Simulation summary

c-In₂O₃, V_In-Ga_In, net charge -3, on 6-fold In (In–O distance 2.18 Å) and 6-fold In (In–O distances 2.13 to 2.23 Å) sites by r²SCAN -> Q_O (Bader, single atom at r = 1.2 Å from the defect centre) -1.27 e, q_Bader(O) averaged over 2 atoms 2.5 Å from the defect center -1.30 e, Q_In (Bader, single atom at r = 2.6 Å from the defect centre) 1.94 e, Q_O (Bader, single atom at r = 2.9 Å from the defect centre) -1.26 e, Q_In (Bader, single atom at r = 3.0 Å from the defect centre) 1.94 e, q_Bader(O) averaged over 2 atoms 3.1 Å from the defect center -1.28 e
polar orthorhombic (Pca21) Hf0.5Zr0.5O2 with Cd on 3.12% of the cation sites and compensating vacancies on 1.56% of the O sites, stress-free, one quasi-random Zr16Hf15CdO63 cell, uniform polarization reversal with the polar and spacer layers swapping roles by LDA (remark: not checked against measurements) -> reaction energy of polarization switching, E_final − E_initial, without dopant rearrangement 16.9 meV per formula unit, spontaneous polarization Ps (half the switched charge along c) 53.1 μC cm⁻²
reaction Ir(hfac)(CO)2* → Ir(hfac)(CO)* + CO* on Ir(111), hfac: hexafluoroacetylacetonate by harmonic transition-state theory on RPBE//rev-vdW-DF2 -> log10 of the forward rate constant in s⁻¹ at 200 °C 10.7, log10 of the forward rate constant in s⁻¹ at 300 °C 11.1, log10 of the forward rate constant in s⁻¹ at 400 °C 11.4, log₁₀(k_−1/s⁻¹), reverse step, per site with θ = 1 for each reacting adsorbate, T = 300 °C 7.1, log10 γ at 300 °C, γ = reaction probability per gas-surface collision -7.9
single interstitial Na atom in a-Zr₂Al₂O₇, electron chemical potential at midgap by HSE06 on r2SCAN geometries (remark: not checked against measurements; a learned potential made the glass) -> energetically favoured charge state 1 e
AlN(101̄0) with 1 ML NH₂ atop surface Al and 1 ML H atop surface N (one per site), band of the Al-N stretch of NH bonded to Al and Hf (mixed with the motion of the slab's own bonds; one mode per cell) at the reacting site after the step N-H* + Hf(NEtMe)4 → N-Hf(NEtMe)3* + HNEtMe, cell area 0.9 nm² by PBEsol (remark: not checked against measurements; the product may have lower forms; rough, from few k-points) -> in-plane IR intensity per cell (x + y) 63 km/mol
gas-phase reaction PH2(SH) → PH + H2S by PBE0-D3(BJ) (remark: not checked against measurements; the products need a change of spin) -> single-step barrier height in enthalpy at 298 K 237.2 kJ/mol, entropy of activation at 298 K and 1 bar (one step) 6 J/(mol K)
gaseous MoCpH⁺, quartet, cation of: (cyclopentadienyl)hydridomolybdenum by B2GP-PLYP-D3(BJ)//ωB97X-D3(BJ) -> electronic energy difference E(doublet) − E(quartet) 0.12 eV
zinc-blende SiC, Mg diffusing interstitially, path: the lowest for long-range travel, charge +2 by HSE06 (remark: not checked against measurements) -> diffusion barrier 2.61 eV, ΔVm (> 0 if the migration barrier rises under compression) 1.5 Å3, slope of migration energy vs. tensile biaxial strain in the (001) plane -28 meV/%, (∂Em/∂ε)_min over orientations, uniaxial stress along [110], tension positive -79 meV/%, maximum strain derivative of the migration barrier over orientations, uniaxial stress along [110] (tensile strain positive) 49 meV/%
substitutional H on an O site in amorphous indium zinc oxide (In/Zn = 1/5), Zn–H–Zn bridge in charge state -1, bonds of 1.59 and 1.89 Å, min. H···O separation 2.44 Å by r²SCAN (remark: a learned potential made the glass; this method's wavenumbers just missed their lab check) -> highest H vibrational frequency in the harmonic approximation 1710 cm⁻¹, Bader charge of H -0.43 e
one Ti atom on free-standing single-layer 1T-PtSe₂ with one Pt atom removed by HSE06+rVV10 on r2SCAN+rVV10 geometries (remark: the same calculation in r2SCAN+rVV10 missed its lab check; may not be converged; the atom pulls one of the sheet's from its place) -> ETS (through-sheet penetration, free atom = 0) -4.84 eV
SiH₂Cl_ads → SiH₂_ads + Cl_ads on silicon-terminated TaSi₂(101̄2) by rev-vdW-DF2 (remark: this method missed its lab check) -> ETS − EIS, with the adsorbed reactant as initial state 0.22 eV
atomic F on bare beta-Mo₂N(001), coverage of 0.69 × 10¹⁴ cm⁻² by vdW-DF2 (remark: the same calculation in r2SCAN+rVV10 missed its lab check; the surface is metastable, as it has a lower form; a bond of the surface opens) -> adsorption energy (negative if bound) -5.33 eV, adsorption energy E_ads, with ½ E(F₂) as the adsorbate reference -4.42 eV
the reaction AlH(CH3)2Cl* + Ti(CH3)Cl2* → Al(CH3)2Cl* + TiH(CH3)Cl2* on Al-terminated γ-TiAl(110) by RPBE//rev-vdW-DF2 (remark: a bond is so stretched that an adsorbate may be little more than its pieces; may include the slab's own magnetism; the saddle is only one stage's, and another may be higher; the barrier may be far too high, as the path may not begin at the reactant's lowest pose; the path may not begin at the reactant's pose; DFT didn't follow the whole path) -> E_act vs. separately adsorbed reactants 0.62 eV
gas-phase dissociative electron attachment e⁻ + GeH2(NCMe) → GeH(NCMe) + H⁻, NCMe: acetonitrile by r2SCAN-D4//ωB97X-D3(BJ) (remark: not checked against measurements) -> 0 K thermochemical limit for the reaction 2.11 eV
second intermediate in the aqueous cleavage of the Si-O bond of Si(OH)F2-OSiH3 (a cluster model of SiO2) by water (helped by H2PO4⁻), 3 further explicit waters, etchant at 1 mol/L, associative path; at this point: adduct by B3LYP-D4/C-PCM -> Si-O bond distance (bond to the leaving group) 1.679 angstrom
gaseous BCl(NH2), name: amidochloroboron by ωB97M-V//ωB97X-D3(BJ) (remark: not checked against measurements) -> IP_vert 8.20 eV, adiabatic IP 6.68 eV, vertical first electron affinity 0.28 eV, adiabatic electron affinity 0.75 eV, vertical photodetachment energy of the anion 1.35 eV
the reaction CH2C(O)CHC(CH)O* + O* → CH2C(O)CHC(C)O* + OH* on Co(0001) by RPBE//rev-vdW-DF2 (remark: not checked against measurements) -> reaction energy with each species adsorbed separately 0.39 eV
clean Si(111)-(2×2) with adatoms, reaction BH3(g) → BH2* + H* (dissociative adsorption; BH2 goes to the Si rest atom and H to the Si adatom) at an adatom and the nearest rest atom (bare Si and bare Si), 1.54 nm² surface cell by transition-state theory on HSE06-D3(BJ)//r2SCAN+rVV10 (remark: r2SCAN+rVV10 missed its lab check on barriers) -> log₁₀ of the first-order rate constant for reaction from the adsorbed state, in s⁻¹, at 400 °C 8.3, log₁₀ of the first-order rate constant for reaction from the adsorbed state, in s⁻¹, at 600 °C 9.2, log₁₀ of the first-order rate constant for reaction from the adsorbed state, in s⁻¹, at 800 °C 9.8, log₁₀ of the first-order rate constant for reaction from the adsorbed state, in s⁻¹, at 1000 °C 10.2
monoclinic HfO2 (space group P21/c), Sn on Hf's site, net spin 1 μB at charge -1 and 0 μB at charge -2 by r²SCAN (remark: one charge is never the lowest (negative U); the host also self-traps holes; such values missed their lab check) -> emission bandwidth at 0 K for hole capture by a center of charge -2 0.56 eV
aq. HO₂⁻ oxidation of Ge(SiH₃)(OH)₂-SiH₃ (Ge-Si bond, cluster model for SiGe), 1 further explicit water, etchant at 1 mol/L, an alternative to the lowest path found, multistep oxidation by PBE0-D3(BJ)/SMD//B3LYP-D4 (remark: this method missed its lab check; rough, as a constrained structure stands in for a saddle; with so few waters the separated reactants lie too high, so the etchant seems too reactive; ωB97M-V's barriers for Ge and SiGe are far above those from measured etch rates) -> Gibbs free energy of activation ΔG‡ at 25 °C for the greatest climb from the reactants or any previously reached minimum 31.2 kJ/mol
bare Mo(110), reaction MoO2Cl2 → MoO2Cl* + Cl* at a full inhibitor layer of ethanol (bound by EtOH → C2H5O* + ½ H2; 5.9 per nm²), 1.54 nm² cell, gas at 10 Pa by transition-state theory on optB88-vdW//r2SCAN+rVV10 (remark: not checked against measurements; from a constrained structure, not a true saddle; the adsorbed precursor is ionized, so this holds only at about one per cell; the inhibitors move aside, over an unknown barrier; the top may be a constrained point on the way into the layer; with estimated vibrations) -> Arrhenius activation energy of the reaction from the adsorbed state at 400 °C 0.40 eV, log10 of the rate constant from the adsorbed state in s⁻¹ at 400 °C 8.9
gaseous V(OiPr)4 by PBE0-D3(BJ) -> dipole moment μ 1.64 D, E(HOMO) -6.06 eV, calculated H-L gap 4.58 eV, zero point energy 1032.2 kJ/mol, standard entropy S° at 298 K 684 J/(mol K), strongest IR band position (harmonic) 1016 cm⁻¹
alpha-Al2O3 (space group R-3c), P on Al's site, charge -2, atom: O with 3 Al at 1.83 to 1.92 Å and 1 P at 1.94 Å, 1.9 Å from the defect by r²SCAN -> QTAIM atomic charge of O in the ground state -1.57 e, Δq_Bader(O) relative to the pristine bulk 0.10 e
Ni(110) surface carrying 11.8 adsorbed hydrogen atoms per nm², with no termination before adsorption, 0.68 nm² surface cell by r2SCAN+rVV10 (remark: its electronic state is in doubt) -> ⟨q_Bader⟩ before modification, surface Ni sites taking up 1 added H -0.03 e, mean net atomic charge (Bader) after modification, surface Ni with 1 added H neighbors 0.08 e, mean interatomic distance, prior to modification, along the Ni–Ni back bonds that stay intact, for surface Ni binding 1 added H 2.443 angstrom, mean Ni–Ni back-bond length after modification, intact back bonds of surface Ni bonded to 1 added H 2.446 angstrom